crystal	space group	system	method	remark	result
anatase TiO2 with 1 Gd for Ti and 1 Ta for Ti in 16 formula units	-	lowest arrangement found, stress-free, space group P1, the ideal anatase cell's axes a ≤ b, single domain at 0 K and fixed strain	r²SCAN+rVV10 with PBEsol's Born charges and ε∞	this method missed its lab check; the cell is polar, so this may be a frozen ferroelectric's response	lowest principal value of the static dielectric constant κ 27.3; second-largest principal static dielectric constant 51.2; max. principal static k-value 58.5
Zn-alloyed CaTiO<sub>3</sub> perovskite with 1 Zn on the Ca sublattice per 8 formula units	-	relaxed to zero stress, space group Pm, pseudocubic lattice a ≤ b ≤ c	r²SCAN+rVV10	not checked against measurements	a 3.786 Å; cell length b 3.796 Å; lattice constant c 3.840 Å; unit-cell volume per formula unit (V/Z) 55.17 Å^3
transition state of the gas-phase protolysis Ru(Me-amd)2(CO)2 + HI → Ru(Me-amd)I(CO)2 + HMe-amd	-	singlet path, step 2 of 2; HMe-amd: N,N'-dimethylacetamidine, Me-amd: N,N'-dimethylacetamidinate	ωB97X-D3(BJ)	-	distance between the Ru and N atoms whose bond is broken in the reaction 2.10 Å; Mayer bond order for the ruthenium–nitrogen bond that undergoes cleavage in the reaction 0.64; distance between the H and I atoms whose bond is broken in the reaction 2.31 Å; Mayer bond order for the hydrogen–iodine bond that undergoes cleavage in the reaction 0.32; d(Ru–I) for the bond formed by the reaction 3.74 Å; MBO of the Ru–I bond that forms in the reaction 0.14
p(2×2)-O/Ir(111) (0.25 ML, fcc hollow)	-	C atom (bonded to 3 H and N; C-N 1.46 Å; one of 3 alike) of intact adsorbed Al(NMe2)3, areal coverage of 0.98 per square nanometer	PBEsol ΔSCF on r²SCAN+rVV10 geometries	its lab check passed, but had no case like this	BE(C 1s) relative to the Fermi edge with single-line experimental calibration 285.36 eV
beta-Ga2O3	C2/m	Re on Ga's site, charge +2, spin 1, on the Ga site with 6 O at a mean 2.00 Å, about C1 symmetry, nucleus: Ga with 4 O at 1.82 to 1.87 Å, 3.4 Å from the atom with the most spin	HSE06	-	⁶⁹Ga quadrupole coupling constant 20.7 MHz; η<sub>Q</sub> 0.10; atomic spin population (Voronoi partitioning) 0.007 electrons; site-projected net spin of s character (PAW sphere) 0.003 electrons; integrated p spin density inside the atomic PAW sphere 0.004 electrons; atomic d spin population ρ<sub>d</sub> (PAW sphere) 0.002 electrons
AlN	-	point defect Sb<sub>N</sub>, charge +1, spin 1/2, about C3v symmetry, nucleus: Al with 4 N at 1.88 to 1.89 Å, 4.56 Å from the atom with the most spin, mean of 6 alike	PBEsol on HSE06 geometries	-	aluminum-27 nuclear quadrupole coupling eQV_zz/h 0.90 MHz; atomic spin population (Voronoi partitioning) 0.002 electrons
H at an O vacancy site in amorphous In Ti oxide with In and Ti in the atomic ratio 5:1	-	-	r2SCAN	a learned potential made the glass; not checked against measurements	site-to-site variation (standard deviation) of the reaction energy per H, vacancy (q = 0) filled from H<sub>2</sub> gas to give the filled vacancy (q = +1), Fermi level at CBM 0.42 eV; site-to-site variation (standard deviation) of the reaction energy per H, vacancy (q = +2) filled from H<sub>2</sub> gas to give the filled vacancy (q = +1), Fermi level at CBM 0.56 eV
Zr(NMe2)4 adsorbed on Si(111), with one Cl on each top Si atom	-	adsorbed as the whole molecule, 0.87 per square nanometre	r²SCAN+rVV10	not checked against measurements; the gap nearly closes, so it's sensitive to the cell and method	E<sub>ads</sub> (negative for stable adsorption) -0.63 eV
solid Fe(C5H3BrI)(C5H5) (C5H3BrI has SMILES Brc1c[cH-]cc1I)	-	crystalline molecular solid of P212121 symmetry, 4 formula units per primitive unit cell	r²SCAN-D4//rev-vdW-DF2	the same calculation in rev-vdW-DF2 missed its lab check on differences between like compounds; melting and decomposition are ignored; this method overstates metal-organics' vapor pressures, on average over tenfold	log10 vapour pressure (Pa) at 25 °C 1.3; log10 vapour pressure (Pa) at 50 °C 2.4; log10 vapour pressure (Pa) at 100 °C 4.2; log10 vapour pressure (Pa) at 150 °C 5.5; T<sub>sub</sub> at a vapor pressure of 1 Torr 317 K
the reaction Rh(hfac)(CO)2(g) + 7/4 O3(g) → Rh(s) + 5/4 CF4(g) + 23/4 CO(g) + 7/4 O2(g) + HF(g)	-	hfac: hexafluoroacetylacetonate	ωB97M(2) with measured sublimation enthalpies	the same calculation in ωB97M-V missed its lab check	Δ<sub>r</sub>H(298 K) -5.07 eV
S adsorbed on clean ZrN(100), coverage 2.4 nm⁻²	-	removal of one surface atom as Zr(g), 0.84 nm² supercell	r²SCAN+rVV10	not checked against measurements; an upper bound	lowest-energy removal cost among the sites examined, any ligands taken off the surface 8.81 eV
amorphous Ga-Zn oxide (Ga:Zn = 1:1)	-	O atom (bonded to 3 Zn; 2.51 Å from the defect) at an O vacancy with one H 2.2 Å away (charge -1; as H on metal; the missing O was bonded to 1 Ga and 3 Zn; the metals nearest to the vacant site are Ga at 1.5 Å, Zn at 1.7 Å, Zn at 1.8 Å, Zn at 2.0 Å and Ga at 3.3 Å)	r2SCAN	such values missed their lab check; a learned potential made the glass; metals trap two of the electrons	¹⁷O NMR quadrupolar coupling parameter C_Q 4.12 MHz; asymmetry parameter η of the electric field gradient tensor 0.57